First-principles data

GdMnInO4 (gadolinium manganese indium oxide) [I4mm, #107] by DFT (PBEsol) → N(E) within ~0.2 eV of E_F 0.262 states/eV per atom, spin polarisation near the Fermi level -60.22 %, maximum atom-resolved spin moment 6.759 Bohr magnetons
paraelectric LiTaO3 by AM05 (remark: doubtful) → electron effective mass 0.60 mₑ
In6TeS5, sheet, +1.5% uniaxial strain along a shortest lattice vector by HSE06@PBE (remark: doubtful) → E_vac − E_CBM 4.2 eV
RbVNiO6 (rubidium vanadium nickel oxide) [Imma, #74] by DFT (LDA) → mean atomic volume 12 Å³ per atom
Sc4InN5 (scandium indium nitride) [R-3m, #166], +1.6% biaxial strain in the (0001) plane, other dimensions held by DFT (PBEsol) → computed band gap E_g 0.5 eV
zincblende InAs [F-43m, #216], +6.75% shear strain between [001] and [110] by DFT (PBEsol) → strain-induced change in total energy 13.94 meV per atom, shear stress component 2.373 GPa
CrCl2 (chromium chloride) [Pnn2, #34] by DFT (PBEsol) → harmonic mean of the directional hole effective masses 6.082 mₑ, maximum atom-resolved spin moment 3.241 Bohr magnetons [measured: CrCl2 (Pnnm): ordered moment 3.68 μB (for Cr, 4.2 K)]
AgCuSn [I4/mmm], +1% uniaxial strain along [110] by DFT (r2SCAN) → strain averaged over the two transverse directions -0.303 %
MgGeN2 [R3m, #160], +1% biaxial strain in the (0001) plane by DFT (LDA) (remark: doubtful; without LO-TO splitting) → highest Γ-point phonon frequency 827 cm⁻¹
Mo3Fe3Al2C2 [P-4m2], at 2 GPa by DFT (PBE) → length of lattice vector a 3.989 Å, c-axis length 7.891 Å, ρ_calc 7.054 g cm⁻³, mean NN distance 2.121 Å, minimum distance from Mo to its nearest neighbors 1.995 Å, longest Mo–neighbour distance in the first coordination sphere 2.065 Å
SrMgVO4 [I4mm], at 15 GPa by optB88-vdW → N(E) within ~0.2 eV of E_F 0.295 states/eV per atom, spin polarisation near the Fermi level 82.65 %, maximum atom-resolved spin moment 0.730 Bohr magnetons
FePI [Pmn21] by PBEsol+U → S-wave velocity of the polycrystalline material 3.284 km s⁻¹, Debye temperature derived from elastic moduli 415.5 K